First-principles data

At the PBEsol level, VCr7C4O4 (Cm) (remark: doubtful: the cells may be in different spin or electronic states, so their differences needn't come from the stated change) shows a density of 6.163 g/cm³, a mean distance to the nearest neighbour of 2.013 Å, a lattice constant a of 19.44 Å, a lattice constant b of 2.956 Å, a lattice constant c of 5.119 Å and a β of the conventional cell of 105.1 °. According to PBEsol, La2Y6AgAu3 (I4mm) has a density of 8.046 g/cm³, a mean distance to the nearest neighbour of 3.135 Å, a lattice constant a of 5.041 Å, a lattice constant c of 24.53 Å, a mean distance from Ag to its 8 nearest neighbours of 3.081 Å and a mean distance from Au to its 8 nearest neighbours of 3.070 Å. According to r2SCAN, CdIn2SnP4 (I-42m) has a density of 4.736 g/cm³, a mean distance to the nearest neighbour of 2.537 Å, a lattice constant a of 5.919 Å, a lattice constant c of 11.70 Å and a mean distance from P to its 4 nearest neighbours of 2.553 Å. According to r2SCAN, Pb4SO7 (R3) has a density of 9.631 g/cm³, a mean distance to the nearest neighbour of 2.227 Å, a lattice constant a of 7.935 Å, a lattice constant c of 9.228 Å, a mean distance from O to its 3 nearest neighbours of 2.242 Å and a mean distance from S to its 3 nearest neighbours of 2.530 Å. At the r2SCAN level, Ge4Sn4SeSTe6 (I4mm) shows a density of 5.966 g/cm³, a mean distance to the nearest neighbour of 2.794 Å, a lattice constant a of 6.086 Å, a lattice constant c of 24.68 Å, a mean distance from S to its 6 nearest neighbours of 3.041 Å and a mean distance from Se to its 6 nearest neighbours of 3.065 Å. According to PBEsol, CdBeZnHgTe4 (I-4) has a density of 6.391 g/cm³, a mean distance to the nearest neighbour of 2.559 Å, a lattice constant a of 6.197 Å, a lattice constant c of 12.15 Å, a mean distance from Zn to its 4 nearest neighbours of 2.629 Å and a mean distance from Be to its 4 nearest neighbours of 2.445 Å. At the r2SCAN level, Sc4P2SeS (C2/c) shows a density of 3.865 g/cm³, a mean distance to the nearest neighbour of 2.600 Å, a lattice constant a of 7.522 Å, a lattice constant b of 15.17 Å, a lattice constant c of 6.505 Å and a β of the conventional cell of 125.3 °. According to HSE06, K3ScH4F2 (P-1) has a density of 1.868 g/cm³, a mean distance to the nearest neighbour of 2.204 Å, a lattice constant a of 6.218 Å, a lattice constant b of 6.290 Å, a lattice constant c of 6.365 Å and a mean distance from F to its nearest neighbour of 2.002 Å.